Calculated properties

| Crystal | Symmetry | Theory | Colour CIELAB (L*) | Colour CIELAB (a*) | Colour CIELAB (b*) | Colour CIELAB (C*) |
|---|---|---|---|---|---|---|
| Fe3Ge2 | P-6m2 | r²SCAN | 79 | 0.00 | 6 | 6 |
| Zr2NbGe | P4/mmm | r²SCAN | 78 | -1 | -1 | 1 |
| Ti2Ge | P63/mmc | r²SCAN | 77 | -3 | 3 | 4 |
| NbNiRuGa | I-4m2 | r²SCAN | 81 | -3 | 5 | 6 |
| SrPdGa | P63/mmc | r²SCAN | 83 | -5 | 4 | 6 |
| La3Ag2Al7 | R-3m | r²SCAN | 83 | -1 | 2 | 2 |
| La2TiPt3Ge4 | P-4m2 | r²SCAN | 77 | 0.00 | 7 | 7 |
| YZnSi | P6_3/mmc | r²SCAN | 75 | 1 | 7 | 7 |
| Ti3FeCu2Al3 | P-62m | r²SCAN | 78 | 4 | 2 | 5 |
| YPtAuGa2 | P4/nmm | r²SCAN | 80 | 2 | 11 | 11 |
| Mg3In3Sn2 | Pmmm | r²SCAN | 92 | 0.00 | -1 | 1 |
| La5InS4 | I4/m | r2SCAN+rVV10 | 66 | 1 | 7 | 7 |